LaCu2P2 in I4/mmm, (100) surface, 7.7 Å film by r2SCAN meta-GGA -> average nearest-neighbor distance 2.426 Å, slab thickness d between the centres of the outermost atoms 6.185 Å, shortest interatomic distance 2.217 Å
CsNaZnS$_{2}$ in C2/c, monoclinic by GGA-PBEsol -> CBM effective mass 0.25 m₀
Y$_{2}$C in Fd-3m, cubic, (001) facet, 5.1 Å film by r2SCAN+SOC -> density of states within about 0.2 eV of the Fermi energy 0.637 states/eV per atom
Ga$_{4}$Al$_{3}$N$_{5}$P$_{2}$ in Cm, monoclinic, germanium atom occupying a gallium lattice site (site 3 of 4), 1 in 8 by r2SCAN meta-GGA -> substitutional energy 2.3 eV
AuInSb in F-43m, cubic, (110) facet, 4.7 Å film by DFT-LDA -> density of states within about 0.2 eV of the Fermi energy 0.474 states/eV per atom
BeZnSiGeAs$_{4}$ in I-4, tetragonal by WC -> volume per atom 21 Å^3/atom
Sn$_{2}$S$_{2}$SeTe in Pm, monoclinic by rev-vdW-DF2 -> volume per atom 26 Å^3/atom
CaPdNi$_{3}$B in P6/mmm, hexagonal, neutral missing palladium atom, 36-atom cell, from the pure elements by rev-vdW-DF2 (remark: doubtful: it includes the strain energy of another functional's geometry) -> E$_{form}$ 1.6 eV
CuAu$_{3}$Ag$_{6}$ in C2, monoclinic by EAM (force field) -> bulk modulus K 126 GPa
K$_{2}$Na$_{2}$CuPdS$_{4}$ in Cm, monoclinic by r2SCAN meta-GGA -> mean Pd–neighbor distance (4 nearest neighbors) 2.367 Å, mean Cu–neighbor distance (4 nearest neighbors) 2.348 Å
Zn$_{2}$Si$_{2}$P$_{3}$As in C2, monoclinic, germanium atom occupying an arsenic lattice site, 1 in 4 by WC (remark: doubtful: it includes the strain energy of another functional's geometry) -> substitutional energy 1.3 eV
TiB in Pnma, orthorhombic, (110) facet, 4.1 Å film by r2SCAN meta-GGA -> average nearest-neighbor distance 1.955 Å, slab thickness d between the centres of the outermost atoms 3.395 Å, shortest interatomic distance 1.710 Å
D019 Ni$_{3}$Sn, (10-10) facet, 13.6 Å film by PET-OMat-S (machine-learned potential) -> specific surface energy 1.3 J/m2
Ti$_{2}$RhSi$_{2}$ in P4/mbm, tetragonal, neutral silicon antisite on the rhodium site, 30-atom cell, from the pure elements by r2SCAN meta-GGA -> E$_{form}$ 2.8 eV
ordered PtS$_{0.25}$Se$_{1.75}$ in P3m1, trigonal, neutral hydrogen at an interstitial site, 36-atom cell by BEEF-vdW -> density of states within about 0.4 eV of the Fermi energy 0.219 states/eV per atom
Ba$_{4}$SiCl$_{4}$ in C2/m, monoclinic, (110) facet, 13.2 Å film by MS1 -> electron affinity (EA) 1.7 eV
Hf$_{2}$TiC$_{3}$ in P-3m1, trigonal, neutral hafnium antisite on the titanium site, 48-atom cell by r2SCAN meta-GGA -> average outward breathing displacement of the defect's nearest neighbours 0.046 Å, max. displacement of host atoms 0.051 Å
Zr$_{2}$TiPt$_{4}$Si$_{4}$ in Immm, orthorhombic by r2SCAN meta-GGA -> volume per atom 16 Å^3/atom
In$_{3}$AlP$_{2}$Sb$_{2}$ in Amm2, orthorhombic by r2SCAN+rVV10 -> formation energy from the elements -0.3 eV atom⁻¹
Zr$_{6}$FeAs$_{2}$ in P31m, trigonal, germanium atom occupying an arsenic lattice site, 1 in 6 by DFT-LDA -> density of states within about 0.4 eV of the Fermi energy 0.951 states/eV per atom
NiCuSn$_{2}$ in P-3m1, trigonal by r2SCAN meta-GGA -> density of states within about 0.2 eV of the Fermi energy 0.378 states/eV per atom, Fermi velocity averaged over the Fermi surface 8.905 10⁵ m/s
TiTaN in P3m1, trigonal, zirconium atom occupying a titanium lattice site, 16.7% Zr by optPBE-vdW -> density of states within about 0.4 eV of the Fermi energy 0.342 states/eV per atom
beta-PdCu, titanium atom occupying a palladium lattice site, 1 in 16 by r2SCAN meta-GGA -> length of lattice vector a 2.980 Å, mean distance between the dopant and its 8 nearest neighbours 2.597 Å, relative change in volume per atom 0.021 %
ordered Sr$_{1.25}$Ca$_{0.75}$Si in Pm, monoclinic, tin atom occupying a silicon lattice site (site 4 of 4), 1 in 8 by HSE06 hybrid DFT -> calculated maximum gap around the Fermi energy 0.803 eV, calculated energy of the lowest unoccupied state relative to the highest occupied state 0.803 eV
Mg$_{2}$TiO$_{4}$ in Pbam, orthorhombic, niobium atom occupying a titanium lattice site, 1 in 4 by GGA-PBEsol (remark: doubtful) -> M$_{tot}$ per cell 0.000 μB, highest spin moment of any atom 0.094 μB
ZrSi$_{2}$C$_{3}$ in Cm, monoclinic by HSE06 hybrid DFT -> volume per atom 12 Å^3/atom
CsKLaBiSe4 in P2/m by r2SCAN meta-GGA -> θ$_{D}$ from the mean sound velocity 195.9 K
Na$_{4}$InBr$_{5}$ in I4/m, tetragonal, (001) facet, 12.2 Å film by HSE06 hybrid DFT -> specific surface energy 0.1 J/m2
GaSi3Sn4Bi4 in Cm by DFT-LDA -> volume per atom 24 Å^3/atom
ikunolite (Bi$_{4}$S$_{3}$), selenium atom occupying a sulfur lattice site (6-fold site), 1 in 12 by vdW-DF2 -> density of states within about 0.4 eV of the Fermi energy 0.199 states/eV per atom
NbMoSn2S8 in Pmm2, neutral Nb-on-Sn antisite (site 2 of 2), 24-atom cell, from the pure elements by rVV10 -> E$_{form}$ -2.2 eV
Ti$_{5}$AlPb$_{2}$ in I4/mcm, tetragonal, (101) facet, 9.3 Å film by r2SCAN+SOC (remark: doubtful: it includes the strain energy of another functional's geometry) -> specific surface energy 1.6 J/m2